the reaction NH3* → NH2* + H* on Mo(110) precovered with 10.7 F per nm², 1.12 nm² cell; r2SCAN+rVV10//rev-vdW-DF2 (remark: the same calculation in rev-vdW-DF2 missed its lab check on clean surfaces' barriers; the layer has a lower arrangement that the search missed; the barrier may be too high, as the path starts above the reactants' lowest state; any barrier to entering the layer is left out); E$_{TS}$ − E(gas-phase reactant) -0.32 eV
reaction Ru(Me-amd)2(CO)2* → Ru(Me-amd)2(CO)* + CO* on Ru(0001) precovered with 12.6 Si per nm², 1.59 nm² cell, Me-amd: N,N'-dimethylacetamidinate; optB88-vdW//rev-vdW-DF2 (remark: the same calculation in rev-vdW-DF2 missed its lab check on clean surfaces' barriers; the layer has a lower arrangement that the search missed; the surface itself rearranges; the layer rearranges into a lower form than its reference; the search may have missed a lower arrangement of the layer; DFT didn't follow the whole path); E$_{TS}$ − E(gas-phase reactant) -0.58 eV
the reaction O2* → 2 O* on Rh(211) precovered with 16.9 O per nm², 1.07 nm² cell; RPBE//rev-vdW-DF2 (remark: the layer has a lower arrangement that the search missed; the surface itself rearranges; may include a further rebuilding of the surface; the layer is metastable; any barrier to entering the layer is left out); E$_{TS}$ − E(gas-phase reactant) 0.35 eV